Q: What does r²SCAN+U give for CaMnO(SeO3) (P-1, #2)?
A: The calculated density is 4.02 g/cm³ and the energy relative to competing phases is 113 meV/atom.

Task: estimate the r2SCAN result for NbCr2C2 (P-3m1, #164).
Answer: energy relative to competing phases 10 meV/atom and Fermi-level density of states 0.31 per eV per atom